Calculated properties

According to HSE06 hybrid DFT, the H_i–Ca_Al complex in corundum (aluminium oxide) (charge +2, spin 1, about C1 symmetry, nucleus: O with 4 Al at 1.87 to 2.19 Å and 1 O at 2.15 Å, with the most spin) has an isotropic ¹⁷O hyperfine constant A_iso of -28.5 MHz, a uniaxial hyperfine constant b of the oxygen-17 nucleus (A∥ = a + 2b) of -43.2 MHz, an electric quadrupole interaction constant eQV_zz/h of O-17 of -9.13 MHz, an electric field gradient asymmetry parameter of 0.36, a Voronoi spin population of the atom of 0.528 electrons and a Ns↑ − Ns↓ in the atom's PAW sphere of 0.011 electrons. At the HSE06 hybrid DFT level, the H_i–Mg_Hf complex in HfZrO4 (HZO) (space group Pc, monoclinic) (polar orthorhombic phase, Hf and Zr in alternate (001) planes, charge 0, spin 1/2, about C1 symmetry, nucleus: O with 2 Zr at 2.05 to 2.14 Å and 1 Hf at 2.15 Å, 2.78 Å from the atom with the most spin) (remark: this charge is never the stable one) shows an isotropic ¹⁷O hyperfine constant A_iso of -5.41 MHz, a uniaxial hyperfine constant b of the oxygen-17 nucleus (A∥ = a + 2b) of -4.21 MHz, an electric quadrupole interaction constant eQV_zz/h of O-17 of 2.22 MHz, an electric field gradient asymmetry parameter of 0.73, a Voronoi spin population of the atom of 0.022 electrons and a Ns↑ − Ns↓ in the atom's PAW sphere of 0.001 electrons. At the DD-PBE0 on HSE06 geometries level, a Cr_Zr center in monoclinic zirconium oxide (space group P21/c, monoclinic) (charge -2, spin 2, about C1 symmetry, nucleus: O with 3 Zr at 2.06 to 2.18 Å, 2.8 Å from the atom with the most spin) shows an isotropic ¹⁷O hyperfine constant A_iso of -3.75 MHz, a uniaxial hyperfine constant b of the oxygen-17 nucleus (A∥ = a + 2b) of -0.85 MHz, an electric quadrupole interaction constant eQV_zz/h of O-17 of 0.79 MHz and a Voronoi spin population of the atom of 0.024 electrons. According to DD-PBE0 on HSE06 geometries, the H_i–W_Hf complex in monoclinic hafnium dioxide (space group P21/c, monoclinic) (charge +1, spin 1, about C1 symmetry, nucleus: O with 1 H at 0.98 Å, 1 W at 2.15 Å and 2 Hf at 2.20 to 2.25 Å, 2.15 Å from the atom with the most spin) has an isotropic ¹⁷O hyperfine constant A_iso of 3.67 MHz, a uniaxial hyperfine constant b of the oxygen-17 nucleus (A∥ = a + 2b) of 0.96 MHz, an electric quadrupole interaction constant eQV_zz/h of O-17 of -5.95 MHz and a Voronoi spin population of the atom of 0.042 electrons.